{"formula": "LaIrCoO6", "sg": "P312", "xc": "optB88-vdW", "magnetization M [Bohr magnetons per atom]": 0.29}
{"formula": "Hf4SnS7Se3", "sg": "No. 156", "xc": "PET-OMAD-S+D3(BJ) (machine-learned potential)", "bulk modulus B [GPa]": 46}
{"formula": "Sn3Bi", "sg": "I-42d", "xc": "rMS-RPBEl", "N(E) within ~0.2 eV of EF [states/eV per atom]": 0.503}
{"formula": "MnNiZn6", "sg": "No. 139", "case": "external pressure of 6 GPa", "xc": "r²SCAN", "relative volume change [%]": -4.556}
{"formula": "La3NbO7", "sg": "No. 62", "case": "(100) biaxial strain, ε = -1.2%", "xc": "HISS", "calculated min. direct gap [eV]": 5.124, "hole effective mass mh* harmonically averaged over directions [m_0]": 2.015}
{"formula": "Cu2CdSiTe4", "sg": "No. 39", "xc": "PET-MAD-S 1.6 (machine-learned potential)", "enthalpy of formation [eV atom⁻¹]": -0.17}
{"formula": "Fe6AlGaSi4", "sg": "P6/mmm", "xc": "r²SCAN", "c13 [GPa]": 54.76, "c33 [GPa]": 311.2, "c44 [GPa]": 76.76, "highest spin moment of any atom [μ_B]": 1.899, "Poisson's ratio (Voigt–Reuss–Hill average)": 0.222, "longitudinal sound velocity vl (polycrystalline) [km/s]": 7.131}
{"formula": "CuHgInTe3", "sg": "No. 8", "xc": "M06-SX", "calculated min. direct gap [eV]": 0.717}